Formula	System	Method	Remark	Result
orthorhombic Hf<sub>0.5</sub>Zr<sub>0.5</sub>O<sub>2</sub> MIM capacitor with (111)-oriented TiN electrodes, 5.6 added O atoms per nm² and one Zr replaced by Al	in orthorhombic Hf<sub>0.5</sub>Zr<sub>0.5</sub>O<sub>2</sub>, 5.4 Å from the outermost electrode plane at interface 1, site coordinated by 7 O, areal density 6.3×10¹³ cm⁻²	LAK	one site in one model	Bader electron transfer from the defect to the electrode -0.36; net atomic charge of Al from Bader analysis 2.59 e
vacancy on an O site in a stack of amorphous Al<sub>2</sub>O<sub>3</sub> with TiN(001) electrodes on both sides	within the amorphous Al<sub>2</sub>O<sub>3</sub> layer, d = 5.3 Å from the electrode's outermost plane, interface 2, 3 Al neighbours, 8.6×10¹³ cm^-2	HSE06	one site in one model; unstable Bader basins	Bader electron transfer from the defect to the electrode -0.02
N_O in a stack of (010)-oriented m-ZrO<sub>2</sub> between (001)-oriented TiN electrodes with an O excess of 5.5 nm⁻²	distance to the outermost electrode plane 0.7 Å, interface 1, neighbours: 1 Ti, 2 Zr, sheet density 9.2×10¹³ cm⁻²	HSE06	one site in one model; the defect moves or rebonds away from this site; includes another atom's leaving its site	Bader electron transfer from the defect to the electrode 0.14; net atomic charge of N from Bader analysis -1.00 e
La on Hf's site in a stack of amorphous HfO2 and amorphous SiO2 between TiN(001) electrodes with 1.7 more O per nm²	2.9 Å from the electrode's outer plane at interface 1 (with the amorphous HfO2), at a site bonded to 1 N + 6 O, 8.6×10¹³ per cm²	HSE06	one site in one model	Bader electron transfer from the defect to the electrode -0.50; net atomic charge of La from Bader analysis 2.13 e